DFT results

DFT (r2SCAN) run on amorphous In-Ga-O with In:Ga = 1:5, O atom (bonded to 1 In and 2 Ga; to 1 In and 1 Ga without the defect; 3.83 Å from the defect) at interstitial H (charge -1; as a hydroxyl; nearest metals Ga at 2.6 Å, In at 2.7 Å, Ga at 2.8 Å, Ga at 2.9 Å and Ga at 3.2 Å) (remark: not checked against measurements; a learned potential made the glass; metals trap two of the electrons, and in HSE06 such forms are almost never as stable as charge +1; includes a lasting rearrangement of the glass; without the cell's charged background, about 0.2 eV higher per unit of positive charge; with the core hole its sign may differ) finished: O 1s binding energy shift in the initial-state approximation, relative to the O mean in the pristine film = -0.13 eV, initial-state O 1s core-level binding energy shift relative to the same atom in the defect-free structure = 0.31 eV
DFT (r2SCAN) run on amorphous indium gallium zinc oxide with an atomic ratio of In:Ga:Zn = 1:2:1, O atom (bonded to 1 In, 1 Ga and 2 Zn; 3.95 Å from the defect) at an O vacancy (charge +2; the missing O was bonded to 2 Ga and 2 Zn; nearest metals Ga at 2.1 Å, Zn at 2.2 Å, Zn at 2.5 Å, Ga at 2.6 Å and Ga at 3.4 Å) (remark: not checked against measurements; a learned potential made the glass; without the cell's charged background, about 0.2 eV higher per unit of positive charge; with the core hole its sign may differ) finished: O 1s binding energy shift in the initial-state approximation, relative to the O mean in the pristine film = -0.20 eV, initial-state O 1s core-level binding energy shift relative to the same atom in the defect-free structure = 0.27 eV
DFT (r2SCAN) run on amorphous In-Zn-O with In:Zn = 2:1, O atom (bonded to 4 In; 3.50 Å from the defect) at interstitial H (charge -1; as a hydroxyl; nearest metals In at 2.4 Å, In at 2.5 Å, Zn at 2.6 Å, In at 2.7 Å and In at 2.8 Å) (remark: not checked against measurements; a learned potential made the glass; it may ionize in a larger cell; metals trap two of the electrons, and in HSE06 such forms are almost never as stable as charge +1; includes a lasting rearrangement of the glass; without the cell's charged background, about 0.2 eV higher per unit of positive charge; with the core hole its sign may differ) finished: O 1s binding energy shift in the initial-state approximation, relative to the O mean in the pristine film = 0.16 eV, initial-state O 1s core-level binding energy shift relative to the same atom in the defect-free structure = 0.35 eV
DFT (r2SCAN) run on amorphous In-Ga-Zn oxide (In:Ga:Zn = 2:1:1), O vacancy holding one H (charge +1) (remark: not checked against measurements; a learned potential made the glass; without the cell's charged background, about 0.2 eV higher per unit of positive charge; with the core hole its sign may differ; some sites include a lasting rearrangement of the glass) finished: mean of 24 per-site averages of the initial-state O 1s XPS binding energy shift for oxygen within 4 Å of the defect, with respect to the same atoms in its absence = 0.11 eV, minimum over 24 defect sites of the mean initial-state O 1s core-level binding-energy shift of O atoms within 4 Å of the defect, relative to the same atoms without the defect = -0.14 eV, ΔBE(O 1s) (initial state, with defect minus without for the same atoms, mean over O at r ≤ 4 Å from the defect, max over 24 sites) = 0.24 eV
DFT (r2SCAN) run on amorphous In-Ga-O with In:Ga = 1:2, O atom (bonded to 1 In and 3 Ga; 2.77 Å from the defect) at interstitial H (charge -1; as H on metal; nearest metals Ga at 1.6 Å, In at 2.1 Å, Ga at 2.8 Å, Ga at 2.8 Å and Ga at 2.8 Å) (remark: not checked against measurements; a learned potential made the glass; usually not the lowest form at this charge; without the cell's charged background, about 0.2 eV higher per unit of positive charge; with the core hole its sign may differ) finished: O 1s binding energy shift in the initial-state approximation, relative to the O mean in the pristine film = -0.20 eV, initial-state O 1s core-level binding energy shift relative to the same atom in the defect-free structure = -0.20 eV
DFT (r2SCAN) run on amorphous indium gallium zinc oxide with an atomic ratio of In:Ga:Zn = 10:1:1, O atom (bonded to 4 In; 3.51 Å from the defect) at interstitial H (charge -1; as a hydroxyl; nearest metals In at 2.5 Å, In at 2.6 Å, In at 2.7 Å, In at 2.7 Å and In at 3.0 Å) (remark: not checked against measurements; a learned potential made the glass; it may ionize in a larger cell; metals trap two of the electrons, and in HSE06 such forms are almost never as stable as charge +1; includes a lasting rearrangement of the glass; without the cell's charged background, about 0.2 eV higher per unit of positive charge; with the core hole its sign may differ) finished: O 1s binding energy shift in the initial-state approximation, relative to the O mean in the pristine film = -0.14 eV, initial-state O 1s core-level binding energy shift relative to the same atom in the defect-free structure = -0.25 eV
DFT (r2SCAN) run on amorphous indium gallium zinc oxide with an atomic ratio of In:Ga:Zn = 1:4:1, O atom (bonded to 1 In and 3 Ga; 2.83 Å from the defect) at interstitial H (charge -1; as H on metal; nearest metals Ga at 1.7 Å, Zn at 1.8 Å, Ga at 2.8 Å, Ga at 3.0 Å and Ga at 3.1 Å) (remark: not checked against measurements; a learned potential made the glass; usually not the lowest form at this charge; without the cell's charged background, about 0.2 eV higher per unit of positive charge; with the core hole its sign may differ) finished: O 1s binding energy shift in the initial-state approximation, relative to the O mean in the pristine film = -0.41 eV, initial-state O 1s core-level binding energy shift relative to the same atom in the defect-free structure = -0.18 eV
DFT (r2SCAN) run on amorphous In-Zn-O with In:Zn = 1:2, O atom (bonded to 1 In and 3 Zn; 3.27 Å from the defect) at an O vacancy (charge +2; the missing O was bonded to 2 In and 2 Zn; nearest metals In at 2.4 Å, Zn at 2.5 Å, Zn at 2.7 Å, In at 2.8 Å and Zn at 2.9 Å) (remark: not checked against measurements; a learned potential made the glass; includes a lasting rearrangement of the glass; without the cell's charged background, about 0.2 eV higher per unit of positive charge; with the core hole its sign may differ) finished: O 1s binding energy shift in the initial-state approximation, relative to the O mean in the pristine film = -0.01 eV, initial-state O 1s core-level binding energy shift relative to the same atom in the defect-free structure = -0.33 eV
DFT (r2SCAN) run on amorphous indium gallium zinc oxide with an atomic ratio of In:Ga:Zn = 2:3:1, O atom (bonded to 1 In, 2 Ga and 1 Zn; 3.65 Å from the defect) at interstitial H (charge -1; as H on metal; nearest metals In at 1.9 Å, In at 2.0 Å, Ga at 2.7 Å, In at 3.1 Å and Zn at 3.2 Å) (remark: not checked against measurements; a learned potential made the glass; usually not the lowest form at this charge; includes a lasting rearrangement of the glass; without the cell's charged background, about 0.2 eV higher per unit of positive charge; with the core hole its sign may differ) finished: O 1s binding energy shift in the initial-state approximation, relative to the O mean in the pristine film = 0.52 eV, initial-state O 1s core-level binding energy shift relative to the same atom in the defect-free structure = 0.02 eV
DFT (r2SCAN) run on amorphous indium gallium zinc oxide with an atomic ratio of In:Ga:Zn = 4:1:1, O atom (bonded to 4 In; 3.01 Å from the defect) (the lower in shift of 2 such) at an O vacancy with one H 2.9 Å away (charge -1; as H on metal; the missing O was bonded to 3 In and 1 Zn; the metals nearest to the vacant site are In at 1.9 Å, In at 2.1 Å, Zn at 2.2 Å, In at 2.2 Å and In at 3.6 Å) (remark: not checked against measurements; a learned potential made the glass; it may ionize in a larger cell; metals trap two of the electrons, and in HSE06 such forms are almost never as stable as charge +1; without the cell's charged background, about 0.2 eV higher per unit of positive charge; with the core hole its sign may differ) finished: O 1s binding energy shift in the initial-state approximation, relative to the O mean in the pristine film = -0.40 eV, initial-state O 1s core-level binding energy shift relative to the same atom in the defect-free structure = -0.07 eV
DFT (r2SCAN) run on Ga2O3 in the amorphous phase, O atom (bonded to 3 Ga; 2.91 Å from the defect) at an O vacancy holding one H (charge -1; as H on metal; the missing O was bonded to 3 Ga; nearest metals Ga at 1.4 Å, Ga at 1.5 Å, Ga at 2.6 Å, Ga at 2.8 Å and Ga at 3.4 Å) (remark: not checked against measurements; a learned potential made the glass; the structure isn't a minimum in HSE06; metals trap two of the electrons; without the cell's charged background, about 0.2 eV higher per unit of positive charge; with the core hole its sign may differ) finished: O 1s binding energy shift in the initial-state approximation, relative to the O mean in the pristine film = -0.28 eV, initial-state O 1s core-level binding energy shift relative to the same atom in the defect-free structure = -0.12 eV
DFT (r2SCAN) run on amorphous Ga-Zn-O with Ga:Zn = 5:1, O atom (bonded to 3 Ga; 3.73 Å from the defect) at an O vacancy holding two H (charge +2; as one H on metal and a hydroxyl; the missing O was bonded to 3 Ga; nearest metals Ga at 1.6 Å, Ga at 2.6 Å, Ga at 3.0 Å, Ga at 3.3 Å and Ga at 3.3 Å) (remark: not checked against measurements; a learned potential made the glass; without the cell's charged background, about 0.2 eV higher per unit of positive charge; with the core hole its sign may differ) finished: O 1s binding energy shift in the initial-state approximation, relative to the O mean in the pristine film = 0.05 eV, initial-state O 1s core-level binding energy shift relative to the same atom in the defect-free structure = 0.30 eV
DFT (r2SCAN) run on amorphous In-Ga oxide (In:Ga = 1:1), O atom (bonded to 4 In; to 3 In without the defect; 3.42 Å from the defect) at an O vacancy (charge +2; the missing O was bonded to 3 In and 1 Ga; nearest metals In at 2.4 Å, In at 2.4 Å, Ga at 2.5 Å, In at 2.6 Å and Ga at 3.1 Å) (remark: not checked against measurements; a learned potential made the glass; includes a lasting rearrangement of the glass; without the cell's charged background, about 0.2 eV higher per unit of positive charge; with the core hole its sign may differ) finished: O 1s binding energy shift in the initial-state approximation, relative to the O mean in the pristine film = 0.01 eV, initial-state O 1s core-level binding energy shift relative to the same atom in the defect-free structure = 0.04 eV
DFT (r2SCAN) run on amorphous In-Ga-O with In:Ga = 3:1, O atom (bonded to 1 In and 2 Ga; 3.16 Å from the defect) at an O vacancy with one H 2.6 Å away (charge -1; as H on metal; the missing O was bonded to 3 In; the metals nearest to the vacant site are In at 1.6 Å, In at 2.2 Å, In at 2.5 Å, In at 2.8 Å and Ga at 3.0 Å) (remark: not checked against measurements; a learned potential made the glass; it may ionize in a larger cell; metals trap two of the electrons, and in HSE06 such forms are almost never as stable as charge +1; without the cell's charged background, about 0.2 eV higher per unit of positive charge; with the core hole its sign may differ) finished: O 1s binding energy shift in the initial-state approximation, relative to the O mean in the pristine film = 0.14 eV, initial-state O 1s core-level binding energy shift relative to the same atom in the defect-free structure = -0.09 eV
DFT (r2SCAN) run on amorphous indium gallium zinc oxide with an atomic ratio of In:Ga:Zn = 5:1:3, O atom (bonded to 3 In and 1 Ga; 3.99 Å from the defect) at an O vacancy (charge 0; the missing O was bonded to 2 In and 2 Zn; nearest metals Zn at 1.5 Å, In at 1.9 Å, In at 2.0 Å, Zn at 2.9 Å and Zn at 3.5 Å) (remark: not checked against measurements; a learned potential made the glass; the structure isn't a minimum in HSE06; with the core hole its sign may differ) finished: O 1s binding energy shift in the initial-state approximation, relative to the O mean in the pristine film = -0.08 eV, initial-state O 1s core-level binding energy shift relative to the same atom in the defect-free structure = 0.00 eV
DFT (r2SCAN) run on amorphous In-Zn oxide (In:Zn = 5:1), O atom (neighbours In at 2.14 Å (which has 6 O), In at 2.15 Å (7 O), In at 2.19 Å (6 O), In at 2.26 Å (5 O)), defect-free, quenched sample 6 (remark: not checked against measurements; a learned potential made the glass) finished: O 1s binding energy shift in the initial-state approximation, relative to the O mean in the pristine film = -0.03 eV